According to OFR2, Hf3TaO in Pm-3m (+1.5% uniaxial strain along [110]) has a calculated electronic band gap of 0.00 eV.

According to PBEsol, VPd2Au in P4/mmm has a bulk modulus B of 200 GPa.